{"formula": "interstitial F at the (211) twin boundary in θ-CuAl2", "case": "solute coverage of one atom per 0.74 nm²", "xc": "r²SCAN", "remark": "not checked against measurements", "ΔE_seg for the preferred segregation site, vs an interstitial site in bulk CuAl₂ (<0 = bound) [eV]": -0.47}